[r²SCAN+D3(BJ)] Zn2PbO3 (space group Immm): electron effective mass m* = 0.90 m₀
[GGA-PBEsol] M-NbGdO4, +2% uniaxial strain along [010] (remark: doubtful): electron effective mass m* = 3.41 m₀
[LMBJ] Zn2BeSSe2 (space group Imm2): electron effective mass m* = 0.27 m₀
[GGA-PBEsol] Ga5P2AsSb2 (space group I-4m2), -2% biaxial strain in the (001) plane (remark: doubtful: the gap is so narrow that the bands may be inverted): electron effective mass m* = 0.04 m₀
[r²SCAN] Zn2Pb2STe3 (space group R3m): electron effective mass m* = 0.43 m₀
[r²SCAN] 3C-AlN, at 9 GPa: electron effective mass m* = 0.37 m₀
[SCAN] AlIn5P5As (space group P3m1): electron effective mass m* = 0.08 m₀
[SOGGA11] As2S3 (space group P2_1/m): electron effective mass m* = 0.14 m₀
[LAK] PbAu2SiSe4 (space group I222): electron effective mass m* = 0.61 m₀
[r²SCAN+D3(BJ)] Ga2TeSe (space group P-3m1), P-3m1 order with 17% unlike pairs: electron effective mass m* = 0.15 m₀
[GGA-PBEsol] ScLiSe2 (space group P3m1): electron effective mass m* = 0.81 m₀
[GGA-PBEsol] monoclinic Cu2GeS3, -3% biaxial strain in the (100) plane (remark: doubtful: the gap is so narrow that the bands may be inverted): electron effective mass m* = 0.09 m₀
[rVV10] C12H16ZnN2S8 (space group C2/m): electron effective mass m* = 2.16 m₀
[PBEsol+D3(BJ)] C4H8N3O4P (space group P1) (remark: doubtful): electron effective mass m* = 5.02 m₀
[vdW-DF-C09] ZnHF (space group Pmn2_1), on the lattice of MgHF: electron effective mass m* = 0.32 m₀
[LDA] SnGe3Se3Te (space group Pm): electron effective mass m* = 0.41 m₀